First-principles data

Formula; Space group; Theory; Hole mass (harmonic mean over directions) [m_e]
O4S3TeZr4; I4mm; LMBJ; 0.637